Simulation summary

compound & space group & case & theory & result & observed \\
\hline
Ba3MnBi2O9 & P-3m1 & - & CHGNet 0.3.0 (machine-learned potential) & Hill shear modulus 40.31 GPa; modulus of elasticity (Hill average) 107.2 GPa; elastic modulus C11 157.6 GPa; elastic modulus C12 75.84 GPa; elastic modulus C13 79.15 GPa; elastic modulus C33 159.8 GPa & - \\
A-type Y2O3 & P-3m1 & -2.4% uniaxial strain along [1-100] & DFT-HSE06 & calculated lowest direct bandgap 6.059 eV; hole conductivity effective mass (directional harmonic mean) 0.895 m₀; strain energy 2.295 meV/atom; uniaxial stress (tension positive) -2.390 GPa & unstrained Y2O3 (cubic, Ia-3): band gap = 5.6 eV \\
Co2AgS4 & Fd-3m & - & DFT-r2SCAN & density of states within about 0.4 eV of the Fermi energy 0.481 states/eV per atom & - \\
ScZrTaO6 & P4_2nm & at 15 GPa & DFT-r2SCAN & mean atomic volume 11.5 Å³/atom & - \\